When the orthorhombic PdRhLa₂Ge₄(110) surface (space group Amm2) (4.6 Å film) is calculated with DFT-HSE06, the density of states within about 0.2 eV of the Fermi level is 0.477 states/eV per atom.
We ran DFT-PBEsol on the orthorhombic CoZr₃Ge₂(001) surface (space group Pnma) (5.2 Å film) and found that its density of states within about 0.2 eV of the Fermi level is 0.834 states/eV per atom.
When the monoclinic SnIn₂Ag₈(110) surface (space group C2/m) (8.1 Å film) is calculated with DFT (LDA), the density of states within about 0.2 eV of the Fermi level is 0.349 states/eV per atom.
We ran SCAN+rVV10 on the rhombohedral Al₃Ag₄(112̄0) surface (space group R3m) (5.8 Å film) (remark: doubtful) and found that its density of states within about 0.2 eV of the Fermi level is 0.259 states/eV per atom.
When the (100) surface of SrMg2Ag4 (space group I4/mmm) (3.6 Å film) is calculated with r²SCAN+SOC (remark: doubtful), the density of states within about 0.2 eV of the Fermi level is 0.507 states/eV per atom.
When the (110) surface of FePt4Zn (space group P4/mmm) (5.8 Å film) is calculated with HSE03, the density of states within about 0.2 eV of the Fermi level is 0.467 states/eV per atom, the spin polarisation near the Fermi level is -20.58 % and the largest spin moment on one atom is 3.760 μB.
We ran rev-vdW-DF2 on a 2D slab of monoclinic Ta₂Hf₂S₃Se₅ (space group Pm) (2 layers) and found that its density of states within about 0.2 eV of the Fermi level is 0.411 states/eV per atom.
When TiVSnS6 (space group R3) is calculated with r²SCAN+D3(BJ), the density of states within about 0.2 eV of the Fermi level is 0.310 states/eV per atom.
We ran DFT-r2SCAN on the triclinic AlCu₅Pt₄(100) surface (space group P1̄) (8.4 Å film) and found that its density of states within about 0.2 eV of the Fermi level is 0.364 states/eV per atom.
When the hexagonal Rh₂Sr(101̄0) surface (space group P6₃/mmc) (9.3 Å film) is calculated with DFT-r2SCAN, the density of states within about 0.2 eV of the Fermi level is 1.003 states/eV per atom.
We ran DFT-PBEsol on Hf2Nb2CN3 (space group P2/m) and found that its density of states within about 0.2 eV of the Fermi level is 0.378 states/eV per atom, its shear modulus (Hill average) is 161.1 GPa, its Young's modulus (Hill average) is 408.6 GPa, its Poisson's ratio (Hill average) is 0.268, its longitudinal speed of sound in a polycrystal is 6.749 km/s and its transverse speed of sound in a polycrystal is 3.798 km/s.
We ran DFT (LDA) on the tetragonal ZnBa₂(110) surface (space group I4/mmm) (5.7 Å film) and found that its density of states within about 0.2 eV of the Fermi level is 1.119 states/eV per atom.
When the cubic Ni₃Rh(111) surface (space group Pm3̄m) (8.2 Å film) is calculated with DFT (LDA) (remark: doubtful), the density of states within about 0.2 eV of the Fermi level is 1.911 states/eV per atom.
When the cubic Bi₅Se₈(001) surface (space group F4̄3m) (11.9 Å film) is calculated with DFT-PBEsol, the density of states within about 0.2 eV of the Fermi level is 0.434 states/eV per atom.
We ran DFT-HSE06 on the monoclinic AuNiSr₃(010) surface (space group C2/m) (8.2 Å film) and found that its density of states within about 0.2 eV of the Fermi level is 0.544 states/eV per atom.
We ran PBEsol+SOC on the tetragonal uranium dibismuthide(100) surface (space group P4/nmm) (8.8 Å film) (remark: not the ground state) and found that its density of states within about 0.2 eV of the Fermi level is 2.280 states/eV per atom, its largest spin moment on one atom is 1.990 μB and its largest orbital moment on one atom, in size is 2.920 μB.